Relaxed structures from a DFT study of an O vacancy near the interface of amorphous HfO2 on amorphous In2O3

They can include metastable forms and reference structures, such as a clean host or a free molecule. Learned potentials proposed many of the starting structures, and made any amorphous part.

A periodic cell (Hf40In52O157, charge +2), relaxed in r2SCAN:
249
Lattice="11 0 0 0 11 0 0 0 26.2338" pbc="T T T"
Hf 7.694 8.124 0.219
Hf 5.615 5.454 0.32
O 9.505 7.162 0.252
O 5.782 9.45 0.267
O 10.946 4.556 0.394
In 1.793 5.651 0.514
O 3.898 6.404 0.462
O 1.011 0.851 0.558
In 9.797 0.233 0.669
O 7.691 0.879 0.748
O 2.672 3.675 0.983
O 2.723 9.712 1.077
In 4.186 8.269 1.317
In 5.679 0.341 1.402
In 0.709 2.904 1.412
O 3.737 1.284 1.597
O 6.518 7.113 1.573
O 8.649 9.37 1.626
In 10.748 8.316 1.849
O 9.849 1.997 1.931
In 7.872 2.885 2.049
O 1.565 7.239 1.986
O 5.566 4.595 2.103
In 2.076 0.167 2.451
O 6.065 2.011 2.648
In 4.171 3.075 2.696
O 0.951 4.754 2.883
O 0.193 10.152 3.024
O 8.161 4.715 3.155
O 5.598 10.206 3.25
O 1.3 1.963 3.295
O 4.291 7.485 3.326
In 7.494 9.294 3.309
In 6.308 6.053 3.445
In 10.104 5.364 3.585
In 2.349 6.441 3.726
O 10.041 7.469 3.683
In 10.23 1.507 3.985
O 8.198 2.043 4.107
O 3.477 4.547 4.135
O 7.133 7.662 4.422
O 2.655 10.594 4.501
In 6.302 0.989 4.612
In 1.57 3.614 4.63
O 4.31 2.048 4.659
In 4.23 9.076 4.79
O 10.395 3.49 4.873
O 7.904 10.492 4.938
In 0.768 9.598 5.003
O 2.241 8.059 5.181
In 8.115 3.767 5.33
O 6.306 5.122 5.399
O 1.284 5.615 5.522
In 8.906 7.594 5.559
O 10.713 0.492 5.711
O 9.187 5.573 5.666
In 4.74 3.757 5.836
In 3.191 0.901 6.148
O 5.077 10.725 6.127
O 6.652 2.496 6.232
O 1.829 2.59 6.422
O 10.345 8.899 6.439
O 4.587 7.964 6.605
In 8.991 10.574 6.678
In 10.769 4.88 6.858
In 2.608 6.759 6.907
O 7.58 7.952 7.135
O 4.123 5.246 7.233
In 5.969 6.399 7.19
O 4.195 2.377 7.497
In 0.333 1.652 7.574
O 1.891 10.952 7.645
O 9.804 3.177 7.675
In 5.694 9.444 7.818
In 6.042 1.509 7.964
O 1.5 5.034 8.126
O 7.409 10.853 8.076
O 10.124 0.144 8.414
O 1.558 7.725 8.406
O 9.833 6.033 8.472
In 2.956 3.677 8.569
O 7.208 5.222 8.629
In 0.451 9.438 8.56
O 4.731 0.009 9.037
In 8.216 7.29 9.046
O 5.947 7.77 9.053
O 1.521 2.197 9.395
In 9.011 4.022 9.453
In 2.726 0.414 9.643
In 0.626 6.219 9.575
O 9.663 8.827 9.633
O 6.534 2.382 9.764
In 8.66 10.921 9.995
O 4.057 4.31 10.161
In 6.078 4.438 10.221
O 1.437 9.99 10.427
O 9.408 1.96 10.63
O 10.685 4.605 10.585
O 6.722 10.098 10.874
In 5.57 0.883 10.967
O 7.937 7.396 11.145
O 3.607 7.453 11.149
In 5.69 8.056 11.095
In 0.42 2.723 11.182
O 3.594 1.212 11.419
O 7.909 4.363 11.36
O 0.629 7.086 11.455
O 5.75 5.942 11.71
In 9.789 8.261 11.736
In 3.682 5.452 11.949
In 2.083 8.622 11.861
O 1.945 4.207 11.965
O 9.152 10.298 11.991
In 8.373 2.642 12.456
O 6.812 1.256 12.57
In 0.207 5.391 12.777
In 7.6 6.024 12.761
O 0.966 1.465 12.896
O 10.288 3.572 13.048
In 2.983 2.451 13.052
O 6.003 8.622 13.125
In 7.288 10.277 13.124
O 4.557 3.772 13.271
O 9.501 6.803 13.335
O 0.299 8.995 13.275
O 3.297 9.158 13.479
In 10.439 10.887 13.505
O 3.618 6.271 13.987
O 9.254 1.5 14.079
O 7.332 3.544 14.31
O 1.674 3.865 14.52
O 6.428 6.113 14.57
Hf 4.678 8.057 14.593
O 8.916 9.382 14.613
O 3.642 1.112 14.656
Hf 0.205 2.594 14.689
O 0.662 6.282 14.689
In 2.298 10.444 14.728
Hf 5.542 4.219 14.901
O 6.916 0.263 15.141
Hf 10.5 7.936 15.062
O 0.545 0.451 15.285
Hf 2.425 5.668 15.497
O 1.334 8.693 15.643
Hf 8.01 2.09 15.657
O 9.727 3.49 15.759
O 6.4 8.487 15.759
O 3.93 9.689 16.007
Hf 4.999 0.544 16.112
O 5.888 2.519 16.248
O 9.082 6.41 16.18
O 3.441 4.11 16.308
O 3.765 7.135 16.288
Hf 8.077 9.921 16.443
Hf 7.106 6.795 16.523
O 9.178 0.656 16.624
O 0.967 2.395 16.734
O 5.804 5.212 16.783
O 10.076 8.998 16.931
Hf 2.537 8.45 17.213
Hf 9.374 4.684 17.283
Hf 0.143 0.687 17.45
O 8.07 3.114 17.537
O 1.502 6.59 17.482
O 6.282 10.686 17.486
O 3.656 0.965 17.607
Hf 2.755 2.79 17.656
O 7.792 8.313 17.837
O 1.47 10.218 17.934
Hf 6.32 3.87 18.107
O 7.696 5.544 18.33
O 4.556 3.125 18.633
O 10.803 4.507 18.604
O 8.504 10.327 18.839
Hf 9.796 8.69 18.916
O 1.518 1.507 19.046
O 10.073 1.579 19.017
O 3.217 8.893 19.125
Hf 6.55 9.649 19.134
O 2.178 3.846 19.399
Hf 1.339 5.819 19.355
O 5.838 7.797 19.37
Hf 2.9 10.992 19.419
O 3.308 6.057 19.659
O 9.052 7.183 19.952
O 4.93 10.627 19.95
Hf 0.267 2.905 20.068
O 6.119 4.451 20.13
Hf 7.139 6.374 20.239
O 0.548 7.546 20.196
O 10.479 9.973 20.311
Hf 8.949 0.617 20.453
Hf 4.12 3.626 20.522
Hf 4.052 7.595 20.509
O 7.19 1.792 20.602
O 3.654 1.643 20.812
O 7.192 10.233 21.044
O 0.298 4.904 21.086
O 1.944 10.653 21.235
O 9.618 2.466 21.327
O 8.435 5.09 21.305
Hf 5.607 0.744 21.548
O 5.484 6.615 21.511
Hf 0.855 9.026 21.685
Hf 9.879 6.473 21.84
O 1.125 2.468 21.919
Hf 7.42 3.469 21.864
O 3.168 4.655 21.95
O 7.78 7.553 22.017
O 2.759 8.018 21.988
O 5.352 2.826 22.156
O 9.281 0.13 22.407
O 10.007 8.48 22.562
O 4.244 10.896 22.737
Hf 2.486 1.063 22.798
Hf 8.018 9.546 22.876
Hf 1.315 4.424 22.956
O 0.717 6.503 22.982
O 6.434 4.773 23.199
Hf 10.221 1.77 23.302
Hf 6.434 6.806 23.384
O 6.76 0.314 23.515
O 8.208 2.771 23.53
Hf 4.408 4.385 23.612
O 6.127 8.834 23.621
O 0.816 0.609 23.814
O 2.97 2.81 23.808
O 1.131 9.036 23.787
O 9.297 6.247 23.874
O 4.511 6.433 23.922
O 10.749 3.661 23.953
Hf 2.588 7.302 23.976
O 2.455 5.215 24.461
Hf 5.005 10.294 24.553
Hf 10.442 7.898 24.662
O 8.562 8.99 24.767
O 3.135 0.442 24.852
O 3.476 8.903 24.916
O 9.353 1.131 25.047
Hf 7.412 1.758 25.118
In 9.381 4.719 25.309
O 6.909 6.535 25.373
O 4.957 3.867 25.492
O 1.201 7.277 25.529
Hf 1.738 10.142 25.514
O 5.466 1.115 25.591
In 3.52 2.245 25.878
O 7.786 3.62 26.195
O 10.856 9.495 26.204

A periodic cell (Hf40In52O157, charge +1, net moment 1 μB), relaxed in r2SCAN:
249
Lattice="11 0 0 0 11 0 0 0 26.2338" pbc="T T T"
O 7.728 3.748 0.008
O 9.52 7.067 0.171
Hf 7.705 8.112 0.175
O 5.84 9.437 0.248
Hf 5.724 5.35 0.277
O 0.028 4.565 0.35
O 3.993 6.342 0.433
In 1.87 5.657 0.464
O 1.041 0.796 0.597
In 9.844 0.234 0.69
O 7.709 0.883 0.824
O 2.702 3.652 0.996
O 2.784 9.641 1.111
In 4.281 8.205 1.281
In 5.683 0.316 1.428
In 0.734 2.916 1.43
O 6.587 7.07 1.547
O 3.746 1.253 1.618
O 8.693 9.324 1.59
In 10.774 8.278 1.826
O 9.878 2.019 1.936
O 1.57 7.174 1.984
In 7.882 2.886 2.066
O 5.611 4.56 2.096
In 2.104 0.135 2.461
O 6.079 1.992 2.671
In 4.197 3.056 2.692
O 0.957 4.697 2.894
O 0.222 10.11 3.008
O 8.195 4.709 3.177
O 1.318 1.932 3.313
O 4.347 7.436 3.307
In 7.556 9.273 3.289
O 5.644 10.167 3.251
In 6.316 6.048 3.43
In 10.14 5.362 3.605
In 2.398 6.403 3.704
O 10.049 7.464 3.671
In 10.256 1.503 3.994
O 8.228 2.032 4.109
O 3.509 4.522 4.132
O 7.142 7.658 4.419
O 2.695 10.561 4.502
In 6.343 0.961 4.617
In 1.608 3.583 4.633
O 4.337 2.019 4.664
In 4.285 9.044 4.772
O 10.421 3.48 4.916
O 7.961 10.47 4.927
In 0.799 9.562 4.983
O 2.29 8.031 5.147
In 8.132 3.77 5.317
O 6.329 5.107 5.388
O 1.311 5.603 5.497
In 8.914 7.601 5.554
O 10.764 0.474 5.711
O 9.207 5.58 5.69
In 4.783 3.721 5.828
In 3.238 0.869 6.141
O 5.131 10.695 6.135
O 6.694 2.479 6.236
O 1.887 2.587 6.441
O 10.383 8.876 6.449
O 4.62 7.931 6.607
In 9.036 10.57 6.675
In 10.806 4.857 6.828
In 2.654 6.744 6.868
O 7.583 7.943 7.143
O 4.15 5.208 7.221
In 5.995 6.361 7.185
O 4.245 2.337 7.508
In 0.389 1.635 7.574
O 9.876 3.159 7.696
O 1.937 10.942 7.65
In 5.736 9.396 7.829
In 6.089 1.466 7.957
O 1.536 5.031 8.093
O 7.46 10.819 8.104
O 10.171 0.141 8.417
O 1.643 7.745 8.384
In 3 3.668 8.525
O 9.864 6.006 8.51
In 0.493 9.436 8.525
O 7.24 5.208 8.62
In 8.225 7.275 9.041
O 4.784 10.965 9.046
O 5.97 7.732 9.108
O 1.598 2.194 9.413
In 9.13 4.041 9.429
In 0.698 6.246 9.518
In 2.782 0.392 9.625
O 9.687 8.826 9.606
O 6.572 2.333 9.775
In 8.695 10.899 9.993
O 4.076 4.327 10.144
In 6.12 4.378 10.191
O 1.462 9.986 10.428
O 10.857 4.584 10.589
O 9.55 1.902 10.66
O 6.735 10.022 10.925
In 5.614 0.829 10.968
In 0.543 2.689 11.211
O 8.003 7.396 11.162
In 5.741 8.004 11.17
O 8.044 4.303 11.263
O 3.666 7.397 11.322
O 3.635 1.135 11.427
O 0.694 7.114 11.39
In 9.856 8.295 11.676
O 5.865 5.847 11.755
In 2.121 8.643 11.862
In 3.781 5.381 11.981
O 9.135 10.288 12.027
O 2.048 4.19 12.244
In 8.476 2.574 12.393
O 6.891 1.218 12.544
In 7.821 5.914 12.642
In 0.271 5.406 12.652
O 1.051 1.467 12.932
In 3.11 2.335 13.101
O 4.711 3.63 13.105
O 10.447 3.573 13.093
O 5.849 8.661 13.209
O 0.258 8.992 13.224
In 7.248 10.234 13.156
O 9.664 6.768 13.275
In 10.527 10.937 13.403
O 3.123 9.072 13.625
O 9.316 1.51 14.087
O 7.457 3.586 14.081
O 4.061 5.996 14.205
O 6.929 6.126 14.503
O 3.691 0.977 14.61
Hf 5.717 4.418 14.59
O 0.85 6.241 14.602
Hf 4.545 8.102 14.721
O 8.814 9.221 14.703
Hf 0.238 2.565 14.77
In 2.234 10.444 14.9
O 2.126 3.503 14.99
Hf 10.458 7.874 14.96
O 6.876 0.326 15.144
O 0.468 0.474 15.264
Hf 2.417 5.513 15.482
Hf 7.941 2.171 15.55
O 9.72 3.599 15.683
O 1.117 8.723 15.667
O 6.189 8.468 15.847
O 5.778 2.726 16.02
O 3.89 9.741 16.102
Hf 4.91 0.608 16.184
O 9.286 6.532 16.222
O 3.32 7.179 16.308
Hf 7.194 6.881 16.396
O 5.63 5.412 16.497
Hf 8.071 10.046 16.455
O 9.015 0.84 16.667
O 0.616 2.328 16.831
O 10.076 9.577 17.062
Hf 9.343 4.704 17.253
O 1.858 4.944 17.323
Hf 2.213 8.49 17.347
O 7.906 3.251 17.375
O 6.314 10.771 17.526
Hf 10.909 0.558 17.556
O 3.595 1.222 17.58
O 7.864 8.393 17.732
O 1.647 10.43 17.689
Hf 2.319 2.913 17.765
Hf 6.101 4.051 17.846
O 7.567 5.647 18.12
O 0.653 7.378 18.067
O 4.201 3.635 18.301
O 10.563 4.444 18.753
Hf 9.962 8.566 18.826
O 1.345 1.52 19.067
O 9.917 1.551 19.122
O 8.509 10.235 19.134
O 2.999 8.897 19.233
Hf 6.552 9.674 19.155
Hf 2.813 0.057 19.348
Hf 1.159 5.761 19.346
O 5.787 7.845 19.335
O 1.969 3.793 19.625
O 3.175 6.033 19.643
O 4.824 10.645 19.782
O 6.025 4.518 19.88
O 9.062 7.097 19.853
O 10.904 9.83 19.996
Hf 7.121 6.382 20.116
Hf 0.09 2.897 20.197
O 3.678 1.815 20.437
Hf 3.995 3.883 20.367
Hf 8.683 0.745 20.503
O 7.046 1.936 20.526
Hf 4.003 7.564 20.473
O 0.527 7.309 20.61
O 6.958 10.424 21.131
O 0.19 4.859 21.184
Hf 5.362 0.944 21.253
O 8.301 5.147 21.287
O 2.062 10.736 21.29
O 9.433 2.567 21.402
O 5.464 6.527 21.426
Hf 0.913 9.032 21.64
Hf 9.855 6.511 21.806
Hf 7.34 3.527 21.897
O 7.732 7.651 21.89
O 0.98 2.405 22.02
O 5.218 3.008 22.005
O 3.051 4.677 21.959
O 2.805 8.021 22
O 9.291 0.111 22.305
O 10.036 8.52 22.515
O 4.381 0.206 22.779
Hf 2.364 1.046 22.915
Hf 7.98 9.57 22.885
Hf 1.237 4.428 23.038
O 0.622 6.452 23.193
Hf 10.139 1.785 23.346
O 6.42 4.758 23.266
Hf 6.458 6.801 23.301
O 8.04 2.635 23.503
O 6.062 8.807 23.534
Hf 4.365 4.386 23.569
O 2.892 2.819 23.831
O 9.174 6.28 23.807
O 4.513 6.426 23.825
O 1.179 9.046 23.755
O 6.976 0.107 23.942
O 0.723 0.597 23.898
O 10.617 3.679 23.977
Hf 2.631 7.31 23.976
O 2.459 5.228 24.496
Hf 5.053 10.306 24.54
Hf 10.478 7.87 24.595
O 8.588 8.917 24.711
O 3.096 0.379 24.862
O 3.547 8.879 24.909
O 9.372 1.217 25.127
Hf 7.384 1.718 25.188
O 6.869 6.576 25.319
O 4.933 3.836 25.443
In 9.367 4.865 25.398
O 5.418 1.13 25.644
O 1.295 7.412 25.575
Hf 1.765 10.021 25.578
In 3.505 2.211 25.886
O 10.839 9.466 26.189

A periodic cell (Hf40In52O157, charge +2), relaxed in HSE06:
249
Lattice="11 0 0 0 11 0 0 0 26.2338" pbc="T T T"
O 7.757 3.719 0.037
O 9.521 7.081 0.233
Hf 7.719 8.084 0.211
Hf 5.717 5.357 0.302
O 5.794 9.427 0.301
O 0.023 4.532 0.375
In 1.863 5.621 0.455
O 3.983 6.333 0.452
O 1.021 0.803 0.618
In 9.832 0.219 0.706
O 7.705 0.875 0.843
O 2.693 3.628 1.005
O 2.745 9.651 1.12
In 4.21 8.206 1.258
In 5.675 0.313 1.445
In 0.729 2.89 1.441
O 3.744 1.253 1.643
O 6.601 7.017 1.552
O 8.669 9.329 1.632
In 10.787 8.254 1.835
O 9.875 1.985 1.975
O 1.575 7.133 1.983
In 7.888 2.859 2.074
O 5.593 4.56 2.124
In 2.088 0.135 2.466
O 6.083 1.986 2.686
In 4.2 3.054 2.698
O 0.937 4.672 2.911
O 0.257 10.054 3.023
O 8.197 4.685 3.19
O 1.304 1.92 3.333
O 4.332 7.479 3.301
In 7.538 9.306 3.316
O 5.644 10.202 3.299
In 6.324 6.054 3.424
In 10.134 5.34 3.6
In 2.397 6.401 3.704
O 10.073 7.422 3.676
In 10.251 1.538 4.031
O 8.224 2.044 4.139
O 3.49 4.524 4.13
O 7.184 7.653 4.391
O 2.688 10.566 4.531
In 6.333 0.983 4.629
In 1.604 3.583 4.631
O 4.334 2.05 4.677
In 4.266 9.062 4.77
O 10.422 3.488 4.942
In 0.8 9.558 4.986
O 7.936 10.488 4.953
O 2.287 8.025 5.149
In 8.098 3.795 5.295
O 6.31 5.132 5.384
O 1.317 5.598 5.506
In 8.928 7.574 5.539
O 10.746 0.471 5.715
O 9.203 5.561 5.701
In 4.768 3.752 5.827
In 3.23 0.894 6.141
O 6.675 2.511 6.238
O 5.118 10.741 6.156
O 1.861 2.569 6.425
O 10.364 8.882 6.411
O 4.631 7.977 6.599
In 9.034 10.562 6.674
In 10.81 4.838 6.819
In 2.64 6.748 6.857
O 7.601 7.922 7.127
O 4.147 5.255 7.2
In 5.988 6.398 7.178
O 4.229 2.381 7.499
In 0.39 1.625 7.583
O 9.912 3.161 7.733
O 1.934 10.959 7.662
In 5.728 9.432 7.829
In 6.066 1.481 7.938
O 1.538 5.031 8.09
O 7.456 10.841 8.082
O 1.594 7.738 8.342
O 10.165 0.126 8.411
In 2.995 3.683 8.542
O 9.856 5.998 8.504
In 0.503 9.45 8.545
O 7.221 5.241 8.609
In 8.226 7.281 9.024
O 4.778 10.993 9.028
O 5.98 7.783 9.095
O 1.603 2.196 9.413
In 9.141 4.062 9.426
In 0.683 6.243 9.499
In 2.79 0.409 9.63
O 9.695 8.829 9.601
O 6.542 2.348 9.744
In 8.688 10.888 9.997
O 4.094 4.363 10.114
In 6.128 4.389 10.17
O 1.516 9.964 10.402
O 10.859 4.582 10.571
O 9.546 1.882 10.657
O 6.754 10.052 10.882
In 5.627 0.844 10.952
O 8.011 7.39 11.133
In 0.533 2.695 11.203
O 8.047 4.296 11.234
In 5.754 8.009 11.16
O 3.682 7.397 11.321
O 3.659 1.163 11.402
O 0.691 7.114 11.356
O 5.88 5.853 11.724
In 9.852 8.292 11.666
In 2.123 8.621 11.851
In 3.798 5.382 11.967
O 9.128 10.272 12.033
O 2.057 4.207 12.188
In 8.485 2.575 12.38
O 6.907 1.217 12.513
In 0.29 5.404 12.63
In 7.827 5.912 12.614
O 1.05 1.47 12.893
In 3.11 2.347 13.086
O 4.702 3.646 13.088
O 10.454 3.581 13.062
O 9.67 6.759 13.232
O 5.851 8.698 13.176
O 0.254 8.994 13.19
In 7.247 10.254 13.161
In 10.523 10.93 13.404
O 3.114 9.084 13.593
O 9.329 1.514 14.059
O 7.457 3.573 14.051
O 4.068 6.002 14.19
O 6.953 6.109 14.473
O 3.685 0.988 14.59
Hf 5.728 4.423 14.571
O 0.863 6.249 14.557
Hf 0.243 2.567 14.744
Hf 4.532 8.107 14.707
O 8.842 9.217 14.737
O 2.111 3.531 14.914
Hf 10.463 7.858 14.928
In 2.241 10.447 14.867
O 6.899 0.329 15.133
O 0.49 0.479 15.23
Hf 7.952 2.182 15.53
Hf 2.418 5.519 15.459
O 9.727 3.592 15.67
O 1.093 8.741 15.658
O 6.162 8.433 15.824
O 5.788 2.729 16.005
O 3.869 9.753 16.076
Hf 4.91 0.618 16.169
O 9.301 6.516 16.197
O 3.297 7.2 16.268
Hf 7.208 6.883 16.376
O 5.648 5.407 16.47
Hf 8.101 10.075 16.488
O 9.039 0.872 16.643
O 0.66 2.336 16.796
O 10.094 9.63 17.125
Hf 9.351 4.7 17.242
O 1.877 4.944 17.302
Hf 2.203 8.508 17.335
O 7.907 3.261 17.351
Hf 10.919 0.593 17.547
O 6.285 10.746 17.488
O 3.597 1.221 17.572
O 7.877 8.384 17.705
O 1.621 10.425 17.748
Hf 2.333 2.924 17.775
Hf 6.111 4.059 17.833
O 7.571 5.649 18.109
O 0.653 7.398 18.079
O 4.216 3.628 18.309
O 10.579 4.45 18.74
Hf 9.957 8.583 18.864
O 8.454 10.29 19.031
O 1.364 1.542 19.062
O 9.938 1.556 19.126
Hf 6.538 9.671 19.136
O 3.038 8.908 19.203
Hf 1.158 5.773 19.348
Hf 2.834 0.069 19.354
O 5.798 7.839 19.352
O 1.982 3.807 19.626
O 3.16 6.052 19.655
O 4.845 10.657 19.792
O 6.036 4.502 19.875
O 9.013 7.141 19.88
Hf 7.109 6.368 20.139
O 10.728 9.871 20.139
Hf 0.103 2.902 20.201
Hf 4.013 3.871 20.373
Hf 8.751 0.673 20.513
O 3.698 1.804 20.463
Hf 3.994 7.579 20.478
O 7.102 1.883 20.584
O 0.471 7.348 20.59
O 6.998 10.366 21.123
O 0.197 4.867 21.175
Hf 5.397 0.926 21.272
O 8.321 5.121 21.278
O 2.039 10.723 21.277
O 9.471 2.516 21.423
O 5.449 6.531 21.427
Hf 0.875 9.036 21.684
Hf 9.84 6.511 21.824
Hf 7.365 3.504 21.912
O 1.006 2.409 22.022
O 5.248 2.988 22.007
O 3.07 4.653 21.966
O 7.737 7.593 21.961
O 2.78 8.031 21.997
O 9.277 0.092 22.365
O 10.012 8.495 22.569
O 4.383 0.19 22.785
Hf 2.389 1.049 22.903
Hf 7.969 9.549 22.917
Hf 1.246 4.425 23.025
O 0.656 6.46 23.153
O 6.415 4.759 23.254
Hf 6.402 6.801 23.324
Hf 10.155 1.762 23.359
O 8.068 2.65 23.54
Hf 4.368 4.368 23.577
O 6.045 8.811 23.551
O 2.922 2.802 23.84
O 4.476 6.414 23.828
O 1.153 9.03 23.785
O 0.754 0.581 23.894
O 9.249 6.233 23.866
O 6.96 0.103 23.954
O 10.653 3.651 23.989
Hf 2.597 7.3 23.976
O 2.449 5.208 24.497
Hf 10.464 7.844 24.63
Hf 5.038 10.302 24.56
O 8.572 8.891 24.748
O 3.106 0.391 24.877
O 3.51 8.883 24.924
O 9.379 1.195 25.146
Hf 7.396 1.697 25.199
O 6.852 6.574 25.328
In 9.39 4.787 25.393
O 4.942 3.838 25.459
O 1.268 7.355 25.58
Hf 1.747 10.051 25.57
O 5.424 1.122 25.67
In 3.526 2.213 25.895
O 10.841 9.462 26.226

A periodic cell (Hf40In52O157), relaxed in HSE06:
249
Lattice="11 0 0 0 11 0 0 0 26.2338" pbc="T T T"
O 9.486 7.116 0.244
Hf 7.693 8.089 0.234
Hf 5.552 5.481 0.313
O 5.757 9.442 0.254
O 10.966 4.509 0.369
O 3.847 6.428 0.467
O 0.994 0.83 0.565
In 1.763 5.638 0.585
In 9.795 0.204 0.678
O 7.701 0.795 0.728
O 2.677 3.649 0.962
O 2.718 9.71 1.072
In 4.191 8.284 1.334
In 5.7 0.328 1.406
In 0.715 2.874 1.405
O 3.765 1.285 1.606
O 6.466 7.099 1.559
O 8.64 9.308 1.653
O 9.839 1.96 1.946
In 10.742 8.311 1.88
O 1.531 7.223 2.015
In 7.911 2.927 2.06
O 5.602 4.587 2.079
In 2.084 0.163 2.448
O 6.134 2.002 2.623
In 4.231 3.07 2.685
O 0.986 4.735 2.85
O 8.293 4.829 2.868
O 0.221 10.126 3.016
O 1.296 1.955 3.279
O 4.234 7.586 3.319
In 7.493 9.316 3.344
O 5.628 10.235 3.253
In 6.546 5.958 3.401
In 10.147 5.338 3.576
In 2.393 6.485 3.735
O 10.094 7.436 3.706
In 10.229 1.563 4.004
O 3.53 4.54 4.105
O 8.227 2.225 4.171
O 7.194 7.634 4.393
O 2.666 10.631 4.494
In 6.355 1.038 4.613
In 1.648 3.615 4.584
O 4.387 2.061 4.653
In 4.231 9.114 4.798
O 10.495 3.526 4.885
O 7.955 10.588 4.897
In 0.783 9.628 4.997
O 2.254 8.104 5.208
O 6.428 5.06 5.386
O 1.392 5.628 5.499
In 8.959 7.586 5.548
O 10.71 0.517 5.701
In 8.246 3.69 5.669
O 9.236 5.564 5.663
In 4.808 3.764 5.815
In 3.232 0.918 6.133
O 5.088 10.713 6.142
O 6.688 2.441 6.316
O 1.861 2.601 6.396
O 10.357 8.927 6.442
O 4.629 7.956 6.607
In 8.994 10.582 6.678
In 10.876 4.916 6.798
In 2.686 6.801 6.887
In 6.024 6.39 7.138
O 7.602 7.926 7.111
O 4.18 5.25 7.195
In 0.362 1.666 7.535
O 4.226 2.378 7.492
O 9.765 3.235 7.577
O 1.913 10.989 7.645
In 5.691 9.42 7.843
In 6.037 1.456 8.006
O 1.547 5.059 8.104
O 7.432 10.81 8.124
O 10.149 0.182 8.399
O 1.625 7.775 8.384
In 3.008 3.701 8.524
O 9.875 6.059 8.474
In 0.486 9.48 8.515
O 7.252 5.221 8.61
In 8.226 7.331 9.025
O 6.001 7.769 9.105
O 4.744 10.978 9.064
O 1.568 2.238 9.387
In 9.117 4.138 9.382
In 0.687 6.281 9.509
In 2.751 0.441 9.62
O 9.688 8.867 9.618
O 6.512 2.336 9.809
In 8.686 10.906 9.997
O 4.093 4.372 10.118
In 6.129 4.396 10.176
O 1.471 10.005 10.418
O 10.828 4.613 10.555
O 9.549 1.877 10.682
In 5.589 0.831 11.002
O 6.696 10.031 10.957
O 8.017 7.397 11.149
In 0.512 2.727 11.184
In 5.75 8.017 11.172
O 8.046 4.312 11.254
O 3.683 7.404 11.316
O 3.615 1.176 11.42
O 0.688 7.133 11.385
O 5.875 5.859 11.745
In 9.851 8.306 11.68
In 2.131 8.644 11.815
In 3.793 5.39 11.961
O 9.101 10.274 12.052
O 2.042 4.233 12.186
In 8.453 2.575 12.366
O 6.882 1.211 12.563
In 0.279 5.428 12.646
In 7.824 5.926 12.631
O 1.035 1.497 12.893
In 3.092 2.365 13.089
O 10.449 3.607 13.076
O 4.693 3.651 13.11
O 5.855 8.659 13.231
O 0.236 9.022 13.233
In 7.235 10.235 13.178
O 9.662 6.783 13.268
In 10.538 10.976 13.344
O 3.11 9.068 13.579
O 9.327 1.528 14.052
O 7.447 3.564 14.075
O 4.064 6 14.205
O 6.952 6.092 14.507
O 3.659 0.991 14.601
Hf 5.722 4.414 14.593
O 0.847 6.259 14.593
Hf 0.238 2.58 14.737
Hf 4.52 8.09 14.715
O 8.791 9.178 14.792
In 2.224 10.429 14.83
O 2.107 3.542 14.896
Hf 10.45 7.889 14.961
O 6.892 0.324 15.166
O 0.486 0.48 15.225
Hf 7.949 2.165 15.524
Hf 2.413 5.522 15.46
O 9.731 3.583 15.69
O 1.111 8.748 15.682
O 6.107 8.386 15.894
O 5.774 2.715 16.028
O 3.833 9.749 16.074
Hf 4.898 0.606 16.166
O 9.298 6.497 16.233
O 3.294 7.185 16.285
Hf 7.193 6.864 16.407
O 5.636 5.369 16.508
Hf 8.098 10.083 16.531
O 9.065 0.866 16.618
O 0.704 2.333 16.786
O 10.109 9.606 17.117
Hf 9.345 4.689 17.254
O 1.923 4.924 17.311
O 7.907 3.233 17.362
Hf 2.226 8.51 17.351
Hf 10.954 0.582 17.498
O 6.22 10.697 17.48
O 3.619 1.188 17.61
O 7.904 8.351 17.715
Hf 2.363 2.919 17.783
O 1.598 10.399 17.837
Hf 6.126 4.026 17.866
O 7.556 5.616 18.148
O 0.657 7.402 18.086
O 4.264 3.531 18.393
O 10.612 4.428 18.714
Hf 9.941 8.556 18.857
O 8.402 10.351 18.879
O 9.998 1.527 19.086
O 1.427 1.557 19.067
Hf 6.522 9.638 19.124
O 3.13 8.95 19.185
Hf 1.181 5.776 19.347
O 5.81 7.79 19.338
Hf 2.9 0.064 19.402
O 2.042 3.807 19.64
O 3.121 6.162 19.602
O 8.981 7.139 19.889
O 4.918 10.64 19.92
O 6.066 4.422 19.96
Hf 0.143 2.89 20.169
Hf 7.095 6.339 20.186
O 10.517 9.873 20.227
Hf 4.072 3.665 20.445
Hf 8.862 0.564 20.465
Hf 3.991 7.601 20.498
O 7.162 1.762 20.616
O 0.427 7.386 20.571
O 3.691 1.682 20.687
O 0.23 4.867 21.14
O 7.12 10.206 21.073
O 1.934 10.683 21.224
O 8.373 5.074 21.254
O 9.524 2.45 21.379
Hf 5.577 0.745 21.529
O 5.448 6.581 21.462
Hf 0.828 9.028 21.729
Hf 9.844 6.486 21.828
Hf 7.408 3.442 21.864
O 3.159 4.631 21.927
O 1.043 2.41 21.983
O 7.755 7.536 21.994
O 2.739 8.01 22.011
O 5.333 2.842 22.103
O 9.291 0.065 22.384
O 9.977 8.468 22.609
O 4.22 10.932 22.736
Hf 2.437 1.04 22.831
Hf 7.988 9.514 22.892
Hf 1.287 4.407 22.988
O 0.654 6.429 23.113
O 6.423 4.756 23.174
Hf 10.188 1.734 23.316
Hf 6.418 6.78 23.365
O 6.746 0.274 23.53
O 8.17 2.712 23.524
Hf 4.396 4.359 23.584
O 6.09 8.807 23.599
O 0.794 0.551 23.834
O 2.966 2.785 23.795
O 1.11 8.989 23.812
O 9.239 6.209 23.88
O 4.501 6.409 23.902
O 10.724 3.615 23.969
Hf 2.567 7.269 24.005
O 2.475 5.181 24.441
Hf 4.988 10.276 24.551
Hf 10.428 7.832 24.677
O 8.525 8.938 24.775
O 3.116 0.431 24.867
O 3.455 8.899 24.898
O 9.351 1.079 25.044
Hf 7.412 1.717 25.139
In 9.384 4.698 25.322
O 6.859 6.526 25.364
O 4.958 3.868 25.472
Hf 1.719 10.117 25.531
O 5.457 1.1 25.594
O 1.204 7.249 25.566
In 3.542 2.235 25.879
O 7.838 3.541 26.173
O 10.838 9.463 26.216
